DFT results

r2SCAN predicts that orthorhombic Na2Al2Si3O10·2H2O (space group Fdd2) has a largest longitudinal component of the piezoelectric stress tensor in any direction of 0.27 C/m², a largest longitudinal piezoelectric charge coefficient of 5.0 pC/N, a max. shear d coefficient of 9.5 pC/N, a magnitude of the hydrostatic piezoelectric coefficient dh of 0.2 pC/N, a piezoelectric voltage constant g33 maximized over crystal orientation of 116 mV m/N and a (k_t²)_max of 2.0 %.